formula	symmetry	functional	result
orthorhombic La$_2$Pd$_4$Ga$_3$	Cmce	DFT-r2SCAN	colour CIELAB (L*) 76; colour CIELAB (a*) 2; colour CIELAB (b*) 4; colour CIELAB (C*) 4
hexagonal Sc$_2$ZrS$_3$	P6$_3$/mmc	DFT-r2SCAN	volume 17.7 Å³/atom
rhombohedral Bi$_3$In$_3$S$_8$	R-3m	DFT-HSE06	calculated band gap with spin-orbit coupling 0.00 eV
tetragonal BaMn$_2$P$_2$	I4/mmm	DFT-r2SCAN	calculated band gap 0.46 eV
monoclinic MgHfNb$_2$N$_4$	P2/m	DFT-r2SCAN	colour CIELAB (L*) 80; colour CIELAB (a*) 2; colour CIELAB (b*) 24; colour CIELAB (C*) 24
trigonal BiGeSbO$_6$	P-31c	DFT-r2SCAN	electrons per atom (filled shells, Bi 6s) 1.9; band centre from the valence band top (filled shells, Bi 6s) -8.41 eV; electrons per atom (filled shells, Bi 6p) 1.2; band centre from the valence band top (filled shells, Bi 6p) -4.29 eV; electrons per atom (filled shells, Ge 4s) 0.6; band centre from the valence band top (filled shells, Ge 4s) -8.15 eV
rhombohedral Ta$_3$V$_8$Ir	R3m	DFT-r2SCAN	interband ε2 (0.5 eV) 47; interband ε2 (0.75 eV) 50; interband ε2 (1 eV) 48; interband ε2 (1.25 eV) 47; interband ε2 (1.5 eV) 44; interband ε2 (2 eV) 35
TiPd6Au5	Cmmm	DFT-r2SCAN	permittivity at 633 nm (ε1) -11; permittivity at 633 nm (ε2) 29
orthorhombic CsHgAuSe$_2$	Cmme	r²SCAN+rVV10 shifted to the HSE06 gap	refractive index at 589 nm (along a) 2.81; refractive index at 589 nm (along b) 2.86; refractive index at 589 nm (along c) 2.88
monoclinic La$_2$O(CN$_2$)$_2$	C2/c	DFT-r2SCAN	shear modulus 39.0 GPa; Young's modulus 103 GPa; Poisson ratio 0.33; density 4.96 g/cm³; hydrostatic bulk modulus 98.2 GPa; universal anisotropy index 0.33
rhombohedral KCrF$_6$	R-3	r²SCAN+U	mean Bader charge (K) 0.93 e; mean Bader charge (Cr) 2.49 e; mean Bader charge (F) -0.57 e
hexagonal ScTi$_3$Ga$_3$	P6$_3$/m	DFT-r2SCAN	volume 16.8 Å³/atom